Computed values

Compound	Symmetry	Case	Functional	Remark	Strontium-87 hyperfine tensor eigenvalue closest to zero [MHz]	⁸⁷Sr principal hyperfine coupling constant of intermediate magnitude [MHz]	Strontium-87 hyperfine tensor eigenvalue with the largest absolute value [MHz]
hexagonal La2O3	P-3m1, #164	Al-for-La substitution paired with a Sr-for-La substitution, charge 0, spin 1/2, about C1 symmetry, nucleus: Sr with 6 O at 2.39 to 2.81 Å, part of the defect, 5.46 Å from the atom with the most spin	HSE06	a lower, rearranged state exists; the isotropic part lacks core polarization	0.12	0.28	0.29